Computed values

r²SCAN predicts that BaRe2C2 (I4/mmm) has a formation energy of 0.24 eV atom⁻¹.
PBEsol+U+V (U and V by linear response) predicts that tetragonal dibarium ferrite (I4/mmm, tetragonal) (element: Fe) has a largest atomic magnetic moment from PBEsol+U+V of 3.58 μ_B.
r2SCAN+U gives trigonal LiVCl3 (P-31m, trigonal) a net magnetic moment μ of 0.00 μB per atom.
HSEsol gives half-Heusler LiMgSb (F-43m) a V/N of 23.8 Å3/atom.
PBE gives orthorhombic WCuB (Cmcm, orthorhombic) a density of 12.85 g cm⁻³, an energy relative to the most stable decomposition products of 161 meV atom⁻¹, a cohesive energy of 6.14 eV atom⁻¹ and a density of states at the Fermi energy of 0.45 per eV per atom.
r²SCAN predicts that tetragonal YbPo2 (I4/mcm, tetragonal) has a V/N of 33.3 Å3/atom.
r2SCAN+U predicts that trirutile LiFe2F6 (P4_2nm, tetragonal) has a reaction energy for F2 evolution of 6.10 eV per molecule and a relative mass loss Δm/m0 for the first F2 release step of 8.2 %.
PBEsol+DMFT at 600 K with a fixed double counting predicts that tetragonal V2MoO6 (P4_2/mnm, tetragonal) (double counting: fixed, kelvin: 600) has a magnetic-ion PDOS normalized to the total DOS at the poorer DMFT gap edge (0 when the gap is absent or determined by a wide band) of 0.0 %.